Calculated properties

According to ωB97M-V/SMD//B3LYP-D4, the aqueous cleavage of the Si-O bond of Si(OH)2(O⁻)-OSiH3 (a cluster model of SiO2 in an alkali) by acid hydrolysis with H3O⁺ (with 3 extra explicit water molecules and 1 M etchant, via an associative route other than the lowest route identified) (remark: this method missed its lab check) has a maximum Gibbs energy rise from the reactants or any minimum to a later transition state at 25 °C of 78.0 kJ/mol.
According to ωB97M-V/C-PCM//B3LYP-D4, the aqueous cleavage of the Zn-O bond of Zn(OH)(H2O)2-OGa(OH)2(H2O) (a cluster model of an oxide of In, Ga, Zn or Sn, such as IGZO or ITO) by HCl (3 further explicit waters, etchant at 1 mol/L, its parts already together, a path on which the metal first binds the new group) (remark: this method missed its lab check; the metal has fewer neighbors than in many solids, so may react far more easily than its film; the metal may hold too few waters; ωB97M-V's barriers on metals are below measured ones; forms with a further bridge, which can be much lower, were left out) has a maximum Gibbs energy rise from the reactants or any minimum to a later transition state at 25 °C of 21.0 kJ/mol and a lg(k/s⁻¹) per bond from Eyring theory at 25 °C and c(preassociated etchant) = 1 mol/L of 9.1.
At the PBE0-D3(BJ)/SMD//B3LYP-D4 level, the aqueous cleavage of the In-O bond of In(OH)2(H2O)-OSn(OH)3 (a cluster model of an oxide of In, Ga, Zn or Sn, such as IGZO or ITO) by H3PO4 (3 further explicit waters, etchant at 1 mol/L, a path on which the metal first binds the new group) (remark: this method missed its lab check; the metal has fewer neighbors than in many solids, so may react far more easily than its film; the metal may hold too few waters; ωB97M-V's barriers on metals are below measured ones; forms with a further bridge, which can be much lower, were left out) shows a maximum Gibbs energy rise from the reactants or any minimum to a later transition state at 25 °C of 36.3 kJ/mol and a log10 of the reaction rate per bond in 1/s from the Eyring equation at 25 °C with 1 M etchant of 6.4.
According to ωB97M-V/C-PCM//B3LYP-D4, Ge(GeH3)2F-H oxidation at the Ge-H bond (Ge cluster model, oxidant: AcOOH, solvent: water) (concerted oxidation pathway, an alternative to the lowest one located, 3 additional explicit waters, etchant concentration 1 mol/L) (remark: this method missed its lab check; probably too high, as this functional overestimates saddles with a long O-O bond; ωB97M-V's barriers for Ge and SiGe are far above those from measured etch rates) has a maximum Gibbs energy rise from the reactants or any minimum to a later transition state at 25 °C of 144.6 kJ/mol.
According to DLPNO-CCSD(T)/CBS//B3LYP-D4 plus ωB97M-V/SMD solvation, the oxidation of the Ge–H bond in GeF3-H by HO2⁻ in water (with 3 more explicit water molecules and 1 mol dm⁻³ etchant, oxidation in more than one step, not the most favourable route found) (remark: this method missed its lab check; rough, as a constrained structure stands in for a saddle; ωB97M-V's barriers for Ge and SiGe are far above those from measured etch rates) has a maximum Gibbs energy rise from the reactants or any minimum to a later transition state at 25 °C of 131.8 kJ/mol.
At the LC-ωPBE-D3(BJ)/SMD//B3LYP-D4 level, the aqueous oxidation of the Si-Si bond of Si(SiH3)(SnH3)(OH)-SiH3 (a cluster model of SiGeSn) by HO2⁻ (extra explicit H2O: 3, etchant: 1 mol/L, reaction type: multistep oxidation) (remark: this method missed its lab check; a lower path may exist) shows a maximum Gibbs energy rise from the reactants or any minimum to a later transition state at 25 °C of 77.5 kJ/mol and a log10 of the reaction rate per bond in 1/s from the Eyring equation at 25 °C with 1 M etchant of -0.8.
According to ωB97M-V/C-PCM//B3LYP-D4, the aqueous cleavage of the Si-F bond of Si(OSiH3)(OH)2-F (a cluster model of fluorinated SiO2) by water (3 further explicit waters, in pure water, an alternative to the lowest path found, associative path) (remark: this method missed its lab check) has a maximum Gibbs energy rise from the reactants or any minimum to a later transition state at 25 °C of 86.4 kJ/mol.
According to r2SCAN-D4/SMD//B3LYP-D4, the wet-chemical oxidation of SiGe by aqueous peracetic acid as modeled at the Si-H bond of the Si(GeH3)(SiH3)(OH)-H cluster (extra explicit H2O: 3, etchant: 1 mol/L, reaction type: multistep oxidation) (remark: this method missed its lab check) has a maximum Gibbs energy rise from the reactants or any minimum to a later transition state at 25 °C of 61.7 kJ/mol and a log10 of the reaction rate per bond in 1/s from the Eyring equation at 25 °C with 1 M etchant of 2.0.
At the PBE0-D3(BJ)/SMD//B3LYP-D4 level, Ga–O bond cleavage in the gallium silicate cluster model [Ga(OH)3–OSi(OH)3]⁻ by aqueous HCl (with 3 extra waters treated explicitly, 1 mol L⁻¹ preassembled etchant, metal first coordinates the incoming group) (remark: this method missed its lab check; the metal has fewer neighbors than in many solids, so may react far more easily than its film; the metal may hold too few waters; ωB97M-V's barriers on metals are below measured ones; forms with a further bridge, which can be much lower, were left out) shows a maximum Gibbs energy rise from the reactants or any minimum to a later transition state at 25 °C of 44.1 kJ/mol and a lg(k/s⁻¹) per bond from Eyring theory at 25 °C and c(preassociated etchant) = 1 mol/L of 5.1.
According to LC-ωPBE-D3(BJ)/SMD//B3LYP-D4, the aqueous cleavage of the Ge-O bond of GeH(GeH3)2-OH (a cluster model of germanium) by HCl (3 further explicit waters, etchant at 1 mol/L, its parts already together, an alternative to the lowest path found, associative path) (remark: this method missed its lab check; rough, as a constrained structure stands in for a saddle) has a maximum Gibbs energy rise from the reactants or any minimum to a later transition state at 25 °C of 27.4 kJ/mol.
At the r2SCAN-D4/SMD//B3LYP-D4 level, the Si–O cleavage reaction of Si(OCH3)2(CH2CH2CH3)-OCH3 with OH⁻ (solvent: water) (3 additional explicit H₂O, etchant at 1 mol L⁻¹, associative reaction path) (remark: this method missed its lab check) shows a maximum Gibbs energy rise from the reactants or any minimum to a later transition state at 25 °C of 78.0 kJ/mol and a log10 of the reaction rate per bond in 1/s from the Eyring equation at 25 °C with 1 M etchant of -0.9.
At the PBE0-D3(BJ)/SMD//B3LYP-D4 level, the aqueous reaction of H3PO4 with Si(NH2)(OH)2–NHSiH3 (a molecular model of silicon nitride) to cleave the Si–N linkage (3 additional explicit H₂O, etchant at 1 mol L⁻¹, associative reaction path) (remark: this method missed its lab check; probably overstates the barrier, as another protonated group would leave first; ωB97M-V's Si-N barriers are far below those from measured etch rates) shows a maximum Gibbs energy rise from the reactants or any minimum to a later transition state at 25 °C of 29.6 kJ/mol and a log10 of the reaction rate per bond in 1/s from the Eyring equation at 25 °C with 1 M etchant of 7.6.
At the LC-ωPBE-D3(BJ)/SMD//B3LYP-D4 level, the aqueous cleavage of the Si-O bond of Si(OH)3-OCH3 (a cluster model of deposited SiO2) by HF with H3O⁺ (3 further explicit waters, etchant at 1 mol/L, its parts already together, associative path) (remark: this method missed its lab check) shows a maximum Gibbs energy rise from the reactants or any minimum to a later transition state at 25 °C of 60.3 kJ/mol and a lg(k/s⁻¹) per bond from Eyring theory at 25 °C and c(preassociated etchant) = 1 mol/L of 2.2.
At the ωB97M-V/C-PCM//B3LYP-D4 level, hydrolytic cleavage of the silicon–oxygen bond of the SiO2 model compound Si(OH)3-OSi(OH)3 facilitated by aqueous H3PO4 (3 additional explicit H₂O, etchant at 1 mol L⁻¹, associative reaction path) (remark: this method missed its lab check; a lower path may exist) shows a maximum Gibbs energy rise from the reactants or any minimum to a later transition state at 25 °C of 92.7 kJ/mol and a log10 of the reaction rate per bond in 1/s from the Eyring equation at 25 °C with 1 M etchant of -3.4.
According to ωB97M-V/SMD//B3LYP-D4, acid hydrolysis of the Si–N bond in the silicon nitride cluster model Si(NHSiH3)(NH2)2-NHSiH3 by H3O⁺ in aqueous solution (with 3 extra explicit water molecules and 1 M etchant, via an associative route other than the lowest route identified) (remark: this method missed its lab check; ωB97M-V's Si-N barriers are far below those from measured etch rates) has a maximum Gibbs energy rise from the reactants or any minimum to a later transition state at 25 °C of 79.0 kJ/mol.
At the r2SCAN-D4/SMD//B3LYP-D4 level, the aqueous cleavage of the Si-N bond of Si(OH)3-NHSiH3 (a cluster model of silicon nitride) by acetic acid (3 additional explicit H₂O, etchant at 1 mol L⁻¹, associative reaction path) (remark: this method missed its lab check; ωB97M-V's Si-N barriers are far below those from measured etch rates) shows a maximum Gibbs energy rise from the reactants or any minimum to a later transition state at 25 °C of 42.2 kJ/mol and a log10 of the reaction rate per bond in 1/s from the Eyring equation at 25 °C with 1 M etchant of 5.4.